DFT results

Formula & Case & Theory & Remark & Nuclear quadrupole coupling constant C_Q of ¹⁷O [MHz] & Asymmetry parameter of the nuclear quadrupole interaction \\
\hline
a-InGaZnO$_4$ obtained at a quenching rate of 3 K ps⁻¹ & O atom (bonded to 2 In, 1 Ga and 1 Zn; 3.60 Å from the defect) at an O vacancy (charge 0; the missing O was bonded to 2 In, 1 Ga and 1 Zn; nearest metals Ga at 1.5 Å, Zn at 1.8 Å, In at 2.0 Å, In at 2.5 Å and Zn at 3.3 Å) & DFT-r2SCAN & such values missed their lab check; a learned potential made the glass & 3.11 & 0.62 \\